Calculated properties

* single Sb atom on free-standing graphene with a divacancy co-doped by N and O alternating over its 4 rim sites: HSE06+rVV10 on r²SCAN+rVV10 geometries (remark: not checked against measurements) ΔE‡ for passage through the sheet, relative to the landing site 2.47 eV
* 1T-SnS2 monolayer, free-standing, with one top-side S point vacancy and one Pd atom: r²SCAN+rVV10 (remark: not checked against measurements; from below, a trap on the path costs more to leave) ΔE‡ for downward passage through the sheet, relative to the landing site on the upper face 1.38 eV, permeation barrier through the sheet from the lower side, relative to the adsorption site where the atom lands 1.17 eV
* single Co adatom on a free-standing h-BN monolayer containing a divacancy: HSE06+rVV10 on r²SCAN+rVV10 geometries (remark: not checked against measurements; leaving the opening costs more) ΔE‡ for passage through the sheet, relative to the landing site 0.14 eV
* one W atom on free-standing monolayer h-BN with a six-atom hole (one ring) whose 6 rim atoms each carry one H: r²SCAN+rVV10 (remark: not checked against measurements; the top is a crossing of two electronic states; a trap on the path costs more to leave; assumes that the spin changes freely) ΔE‡ for passage through the sheet, relative to the landing site 0.28 eV
* one Sb atom on a substrate-free 1H-NbS2 single layer with an isolated S vacancy in the upper atomic plane of S: RPBE on rev-vdW-DF2 geometries (remark: not checked against measurements) ΔE‡ for downward passage through the sheet, relative to the landing site on the upper face 4.10 eV, permeation barrier through the sheet from the lower side, relative to the adsorption site where the atom lands 3.93 eV
* one Pd atom on substrate-free monolayer 1H-MoSe2 with an isolated O_Se point defect in the top Se sublayer: rev-vdW-DF2 on r²SCAN+rVV10 geometries (remark: not checked against measurements) ΔE‡ for downward passage through the sheet, relative to the landing site on the upper face 2.94 eV, permeation barrier through the sheet from the lower side, relative to the adsorption site where the atom lands 3.17 eV
* free-standing defect-free H-phase MoS2 monolayer with one Rh adatom, at 4% biaxial tensile strain: r²SCAN+rVV10 (remark: not checked against measurements) ΔE‡ for passage through the sheet, relative to the landing site 1.93 eV
* Ti adatom on free-standing single-layer 1H-MoS2 under 2% biaxial tensile strain, with one S vacancy in the top face and one in the bottom face as close as possible: HSE06+rVV10 on r²SCAN+rVV10 geometries (remark: not checked against measurements) ΔE‡ for passage through the sheet, relative to the landing site 2.70 eV
* single Al atom on freestanding pristine monolayer InSe: RPBE on r²SCAN+rVV10 geometries (remark: not checked against measurements) ΔE‡ for passage through the sheet, relative to the landing site 0.96 eV
* one Zn atom on free-standing graphene with a 555-777 divacancy: HSE06+rVV10 on r²SCAN+rVV10 geometries (remark: not checked against measurements) ΔE‡ for passage through the sheet, relative to the landing site 5.22 eV
* Sr atom adsorbed on free-standing defective graphene with a tetravacancy, one C and its first-neighbour shell being absent: RPBE on r²SCAN+rVV10 geometries (remark: not checked against measurements; leaving the opening costs more) ΔE‡ for passage through the sheet, relative to the landing site 2.53 eV
* single Pb atom on freestanding pristine monolayer GaS: RPBE on r²SCAN+rVV10 geometries (remark: not checked against measurements; assumes that the spin changes freely) ΔE‡ for passage through the sheet, relative to the landing site 3.14 eV